DFT results

1. Si(100)-(2×1):H with one H per dimer atom, etch step (*Si)2(*SiH)SiF + HF(g) → (*Si)(*SiH)SiF2 + *SiH (HF breaking the Si-Si back bond; biaxially strained by -2%), A_cell = 1.14 nm²: HSE06-D3(BJ)//r²SCAN+rVV10 with a ωB97M-V cluster correction (remark: not checked against measurements) E_ads = E(surface + reactant) − E(surface) − E(reactant) -0.34 eV, energy of the product state with respect to the non-interacting reactants -0.76 eV
2. α-cristobalite SiO2(101) with 4.9 single silanols per nm², reaction O-SiMe2(NMe2)* + NH2 → O-SiMe(NMe2)(CH2)* + NH3 (hydrogen abstraction by a radical; following O-H* + SiMe2(NMe2)2 → O-SiMe2(NMe2)* + HNMe2; the grafted Si is bonded to one O of the surface), 1.63 nm² cell: RPBE//r²SCAN+rVV10 (remark: not checked against measurements) adsorption energy before reaction, E(adsorbed) − E(separated) -0.03 eV, net reaction energy including product desorption, from separated reactants to separated products -0.31 eV, reaction energy to the adsorbed product state, referenced to the separated reactants, before desorption -0.29 eV, product desorption energy -0.01 eV
3. H-terminated Si₀.₅Ge₀.₅(100)-(2×1) surface with one H per dimer atom, etch step Cl2(g) → Cl (on a further Si) + Cl (on a further Si), with the surface's Ge-Si and Ge-Si parted (the first reaction of Cl2 near the Ge-Ge back bond of (*Ge)2(*SiH)GeH), 1.22 nm² slab cell: rev-vdW-DF2//r²SCAN+rVV10 (remark: not checked against measurements; one random arrangement of the alloy) E_ads of the reactant prior to reaction (more negative = stronger binding) -0.33 eV